We ran DFT (r2SCAN) on C5HfTa5 (space group #12) and found that its ε_2^inter(3 eV) is 13 and its ε_2^inter(5 eV) is 11.
We ran DFT (r2SCAN) on Ga2GeIn (space group #166) and found that its density of states at the Fermi energy is 0.43 per eV per atom.
We ran DFT (r2SCAN) on AgAu3Ca6 (space group #11) and found that its formation enthalpy is -0.56 eV atom⁻¹.
When Au3IK4 (space group #166) is calculated with DFT (r2SCAN), the formation enthalpy is -0.63 eV atom⁻¹.
We ran DFT (r2SCAN) on Au4Gd3Y (space group #25) and found that its magnitude of m_s(Gd) with SOC is 7.10 μ_B.
When K4O4Pb (space group #2) is calculated with DFT (r2SCAN), the electric field gradient V_zz at Pb is -7.78 ×10²¹ V/m² and the η of the EFG at Pb is 0.46.
When EuPdSn (space group Pnma) is calculated with DFT (r2SCAN), the elastic tensor component C11 is 105 GPa, the elastic tensor component C12 is 39.2 GPa, the elastic tensor component C13 is 56.4 GPa, the elastic tensor component C22 is 125 GPa, the elastic tensor component C23 is 68.3 GPa and the elastic tensor component C33 is 107 GPa.
We ran r²SCAN shifted to the HSE06 gap on Ba2H6Os (space group #225) and found that its long-wavelength limit of the optical refractive index n_∞ is 2.07, its ε_∞ is 4.27, its real refractive index (589 nm) is 2.13, its reciprocal dispersive power is 21, its direct absorption edge (α = 1 μm⁻¹) is 3.46 eV and its theoretical absorption onset energy minus bandgap is 0.36 eV.
We ran DFT (r2SCAN) on O11Sm2Te4 (space group #15) (remark: 4f levels left out) and found that its theoretical smallest direct gap is 3.99 eV, its theoretical electronic band gap E_g with SOC included is 3.79 eV and its theoretical E_g^dir (with SOC) is 3.96 eV.
We ran r²SCAN+rVV10 on O2Rb3Tl (space group #59) and found that its electron mass parallel to the a-axis is 0.33 m_e and its electron mass parallel to the c-axis is 3.0 m_e.
When Rb3TcO3 (space group Cmcm) is calculated with r²SCAN shifted to the HSE06 gap, the direct absorption edge (α = 1 μm⁻¹) is 3.10 eV, the theoretical absorption onset energy minus bandgap is 0.03 eV, the direct absorption edge (α = 10 μm⁻¹) is 3.99 eV, the linear absorption coefficient (direct transitions, 589 nm) is 0.00 per μm and the photovoltaic efficiency limit of a 0.5 μm film from direct optical transitions is 2.6 %.
When In2O6W (space group #19) is calculated with DFT (r2SCAN), the distance between the nearest tungsten and oxygen atoms is 1.88 Å and the distance between the nearest indium and oxygen atoms is 2.08 Å.